DFT results

Within rigid-ion Morse (force field), ZrGe3O8 (space group C2/m) (at 6 GPa) is found to have an atomic volume of 10.0 Å³/atom. Sr2HfRuO6 (space group P4/mmm) was studied in HSEsol (remark: doubtful: the run may have ended in a false, metastable or unconverged electronic or spin state), where its largest on-site spin moment equals 0.796 μB.